Computed values

| Crystal | Space group | Theory | Result |
|---|---|---|---|
| tetragonal Li₂Mg₁₂InGaS₁₆ | P4/mmm | r2SCAN | shear modulus 53 GPa; Young's modulus 129 GPa |
| TlNbO3 | P4mm | r2SCAN | density 7.12 g/cm³; cohesive energy 5.68 eV/atom |